Simulation summary

According to r2SCAN meta-GGA, fcc copper (100) substrate with a thin melt-quenched aluminum overlayer (layer areal density 26 atoms/nm², average of 2 samples, 102 Å² in-plane cell) (remark: a learned potential made the layer) has a d_Cu-Al (mean, added atom–substrate bonds) of 2.58 angstrom.